{"compound": "tetragonal IrFeYSi2", "space_group": "I-4m2, no. 119", "system": "point defect Co_Fe, 1-in-5 replacement", "method": "r²SCAN", "substitutional energy [eV]": -0.65}